crystal; case; theory; remark; result
diamond(100)-(2×1) whose dimer atoms each carry one H, with 3.0 HF adsorbed per nm²; reaction HF(g) → HF(surface, split or whole), 1.01 nm² slab cell; HSE06//r2SCAN+rVV10; "r2SCAN+rVV10 missed its lab check on metals; a rebuilt layer, which a real surface needn't reach"; "mean reaction energy (from zero up to this coverage) 0.23 eV; mean reaction energy (from 2.0 per nm² up to this coverage) -0.34 eV"
4H-SiC; S_{C}–O_{C} complex, 4H polytype, charge +1, spin 1/2, on the hexagonal site of C and the hexagonal site of C, about C1 symmetry, nucleus: S with 4 Si at 2.15 to 2.48 Å, part of the defect, 3.61 Å from the atom with the most spin; DD-PBE0 on HSE06 geometries; "probably depends on the cell's size; sensitive to the k-mesh; the isotropic part lacks core polarization"; "isotropic ³³S hyperfine coupling a 3.08 MHz; axial ³³S hyperfine coupling b (A∥ = a + 2b) 1.39 MHz"
(2×1)-reconstructed Ge(100) with SH/H-capped dimers (one of each per dimer), every SH on the same side of the row; etch step (*Ge)2(*GeH)Ge(SH) + HF(g) + HF(g) → (*Ge)2(*GeH)GeF + HF(g) + H2S(g) (HF replacing SH, with a second HF as the proton's relay), Ge site with initial Ge–S 2.26 Å and Ge–Ge 2.45/2.46/2.50 Å, 1.28 nm² cell; r2SCAN+rVV10; this method missed its lab check on barriers; "activation barrier (from the adsorbed state) 0.92 eV; overall barrier (largest rise from any state to a later one, desorption included) 1.16 eV"
2H-WS2; H_{i}, M_tot = 0 μ_B at q = +1, M_tot = 1 μ_B at q = 0, metastable state at q = +1; HSE; "one vibration describes it poorly; such values missed their lab check"; "Huang Rhys factor (charge +1, from the geometry of charge 0) 11; effective phonon energy (charge +1, along the +1/0 configuration coordinate) 61 meV; effective phonon energy (charge 0, along the +1/0 configuration coordinate) 60 meV"